Simulation summary

Mo (110), bare, HfCl4 adsorbed on a full inhibitor layer of butanal (bound by butanal → C4H7O* + ½ H2; 5.9 per nm²), 1.54 nm² periodic slab, gas held at 10 Pa / transition-state theory on r2SCAN+rVV10 (remark: not checked against measurements; with estimated vibrations) / log10 of the equilibrium fractional coverage by the intact molecule, ignoring reactions (250 °C) -8.6